First-principles data

Formula & Space group & Case & Functional & Remark & Result \\
\hline
intermediate in the gas-phase protonolysis reaction SiH$_{2}$INH$_{2}$ + NH$_{3}$ → SiH$_{2}$(NH$_{2}$)$_{2}$ + HI & - & spin singlet, having only the reactant's H-N and the product's Si-N among the reacting bonds & ωB97M-V//ωB97X-D3(BJ) & not checked against measurements & enthalpy at 298 K relative to the separated reactants -1.3 kJ/mol \\
gas-phase dissociation NbF5(OMe2) → NbF5 + Me2O & - & - & B2GP-PLYP-D3(BJ)//ωB97X-D3(BJ) & not checked against measurements & bond dissociation energy at 0 K 1.06 eV \\
S adsorbed on clean Au(100), coverage 5.9 nm⁻² & - & reaction H2S(g) → S(surface) + H2(g), cell area 1.34 nm² & rev-vdW-DF2//r²SCAN+rVV10 & r2SCAN+rVV10 missed its lab check; a rebuilt layer, which a real surface needn't reach & mean reaction energy (from zero up to this coverage) -0.41 eV \\
dissociation of adsorbed CuCl into Cu and Cl on the Al-terminated (001) surface of θ-CuAl$_{2}$ at a precoverage of 5.5 Cu per nm² & - & A = 1.46 nm² & RPBE//rev-vdW-DF2 & an adsorbed state may be short-lived; the layer has a lower arrangement that the search missed; the surface itself rearranges; the layer rearranges into a lower form than its reference; a lower path, on which other bonds change too, may exist & activation barrier from the adsorbed reactant 0.22 eV \\
β-Ga$_{2}$O$_{3}$(-201) capped with amorphous Al$_{2}$O$_{3}$ & - & O atom (bonded to 1 Al at 1.99 Å and 3 Ga at 2.02 to 2.06 Å; 2.6 Å from the defect's centre; 1.2 Å into the β-Ga2O3 from the interface) at an O vacancy (charge 0; 3.1 Å into the β-Ga2O3 from the interface) in a stack & PBEsol ΔSCF on HSE06 geometries & atoms' shifts narrowly missed their lab check; one small model of the interface; the glass has partly ordered & core-level O 1s binding-energy shift (relative to the same atom without the defect) 0.14 eV; initial-state part of the O 1s shift (relative to the same atom without the defect) 0.41 eV; final-state (screening) part of the O 1s shift (relative to the same atom without the defect) -0.27 eV \\
gas-phase dissociation SbMe2(tBu) → SbMe2 + tBu & - & - & r²SCAN-D4//ωB97X-D3(BJ) & not checked against measurements & bond dissociation energy at 0 K 1.86 eV \\
ScAl & Pm-3m & Cd diffusion by exchange with a vacancy, Sc-site substitutional–vacancy pair, vacancy also on the Sc site & DFT-r2SCAN & not checked against measurements; the whole cell distorts, so it may depend on the cell's size; an upper bound; activation energies built on it missed their lab check & migration barrier (in all three dimensions) 1.52 eV; top of the highest hop in which the guest moves (above the lowest guest-vacancy pair) 1.13 eV \\
wurtzite AlN & P63mc & C on N's site next to Zr on Al's site, in its lowest form at each charge & DFT-r2SCAN & not checked against measurements & relaxation volume (charge +1, Fermi level at the valence band top) 11.6 Å³; relaxation volume (charge +1, Fermi level at the conduction band bottom) 18.3 Å³; slope of the formation energy with tensile biaxial strain in the (001) plane (charge +1, Fermi level at the valence band top) -252 meV/%; slope of the formation energy with tensile strain under uniaxial stress along [100] (charge +1, Fermi level at the valence band top) -90 meV/% \\
Dy$_{2}$O$_{3}$ & Ia-3 & Pd in an interstitial position & DFT-r2SCAN & - & Bader charge of the Pd atom (defect charge +4) 1.21 e; Bader charge of the Pd atom (defect charge +3) 0.94 e; Bader charge of the Pd atom (defect charge +1) 0.36 e; Bader charge of the Pd atom (defect charge 0) -0.10 e; Bader charge of the Pd atom (defect charge -2) -0.95 e \\
amorphous Y2Si2O7 & - & reaction Si-O + NH3 → Si-NH2 + H-O of one molecule with one Si-O bond, at one 1.61 Å bond picked for a low transition state, with the attacked Si bonded to 4 O, and the leaving O to 1 Si and 2 Y at angles of 88° and 141° to the bond & r²SCAN+rVV10 & a learned potential made the glass; other bonds change too; the attacked bond doesn't fully break & zero-point correction to the reaction energy (from the free gas and the empty glass) 0.10 eV \\
N out-diffusion at the Si/Ti-terminated TiSi(210) surface & - & axes b < c < a, 1.0 N atoms/nm², from its most stable site up to 2.15 Å deep to that on the surface & r²SCAN+rVV10 + harmonic transition-state theory on rescaled rev-vdW-DF2 geometries and vibrations & not checked against measurements; a lower route may have been missed & log10 of the rate constant in s⁻¹ (200 °C) 4.9; log10 of the rate constant in s⁻¹ (300 °C) 6.4; log10 of the rate constant in s⁻¹ (400 °C) 7.4 \\
ZnInGaO4 & R3m & Sc on In's site, ordered model, neutral, 1e20 defects/cm³, 300 K, relaxation-time approximation & PBEsol (partly with r²SCAN force constants) + T-matrix and Boltzmann transport & the same calculation in r2SCAN missed its lab check; the real, disordered material conducts heat much less well & phonon mean free path (below which 50% of the heat is carried) 180 nm \\